Si substituting for Al at the coincidence interface of Al-terminated θ-CuAl2(001) with Ti(0001) (Γ = 1/1.08 atoms/nm², 3:15 interface supercell, twisted by 15°, Ti lattice strained 0.1% and -3.6%) was studied in r2SCAN meta-GGA (remark: this method missed its lab check; an idealized interface, with no sites tried inside the Ti; the partner has distorted; may depend strongly on the coverage; the host has moments that may be an artifact; the interface was relaxed in a higher electronic state; the fracture surfaces are metastable; the conductor would break within itself first), where its Rice-Wang ΔW_sep per solute, solute retained on the cleaved CuAl2 surface (< 0 embrittling) equals 0.54 eV and its ΔW_sep/A, solute on the CuAl2 fracture surface equals 0.08 J/m². Within HSE06 on r2SCAN+rVV10 geometries, Hf-doped layered hexagonal AlN with charge-compensating cation vacancies (Hf on 6.25%, vacancies on 2.08% of cation sites), layers held flat (0% biaxial strain relative to the wurtzite phase's (0001) plane, one Al44Hf3N48 SQS cell) (remark: this method missed its lab check) is found to have a calculated bandgap (counting any defect levels) of 3.9 eV.